{"compound": "hexagonal C2 S1 Sc4 Se1", "space_group": "P-6m2", "system": "Si substituting for C (Si(C)), on 1 of 8 sublattice sites", "method": "N12", "remark": "doubtful: it includes the strain energy of another functional's geometry", "substitution energy [eV]": 0.96}